Computed values

Calculations on an O atom (neighbours Ga at 1.89 Å (which has 4 O), Zn at 1.93 Å (4 O), In at 2.02 Å (4 O); 3.0 Å from the defect) at an O vacancy holding one H (charge 0; as H on metal; the missing O was bonded to 2 In, 1 Ga and 1 Zn; nearest metals In at 1.9 Å, In at 2.1 Å, Zn at 2.2 Å, Ga at 3.3 Å and Ga at 3.4 Å) in amorphous InGaZnO4 with HSE06 on r2SCAN geometries (remark: not checked against measurements; a learned potential made the glass; it may ionize in a larger cell; this form is never the stable one in HSE06) yield a ¹⁷O Fermi contact term of -37.9 MHz, a principal ¹⁷O HFCC (smallest in magnitude) of -27.2 MHz, an intermediate-magnitude principal component of the oxygen-17 hyperfine interaction of -27.6 MHz and a largest-magnitude ¹⁷O A-tensor principal component of -58.9 MHz.